Crystal  System  Theory  Remark  O 1s binding energy relative to the average for oxygen in the defect-free film [eV]
amorphous InGaZnO$_4$  O atom (neighbours Ga at 1.91 Å (which has 5 O), Zn at 2.01 Å (5 O), In at 2.08 Å (4 O); 2.61 Å from the defect) at an O vacancy (charge 0; the missing O was bonded to 2 In, 1 Ga and 1 Zn; nearest metals In at 1.8 Å, Zn at 1.9 Å, Ga at 2.2 Å, In at 2.7 Å and Zn at 3.2 Å)  LAK ΔSCF on r²SCAN geometries  not checked against measurements; a learned potential made the glass  -0.38